DFT results

* NH₂ on unpassivated, bare Ag(111), non-dissociative adsorption, θ = 0.87 nm⁻²: r2SCAN+rVV10 closest bonding distance of adsorbate N to surface Ag 2.21 angstrom, maximum change in N–H bond length upon adsorption -0.011 angstrom